Simulation summary

InGaZnO4 (amorphous, low density, 5.24 g/cm³), O atom (bonded to 1 In and 2 Ga; 2.97 Å from the defect) at an O vacancy holding two H (charge 0; as two H on metals; the missing O was bonded to 2 Ga and 1 Zn; nearest metals Ga at 1.9 Å, Zn at 2.1 Å, Ga at 2.2 Å, In at 3.4 Å and Ga at 3.7 Å)
functional: r2SCAN
remark: not checked against measurements; a learned potential made the glass; with the core hole its sign may differ
initial-state O 1s core-level binding energy shift relative to the O average in the defect-free film: 0.20 eV
initial-state contribution to the O 1s binding energy shift, referenced to the same atom with no defect present: 0.12 eV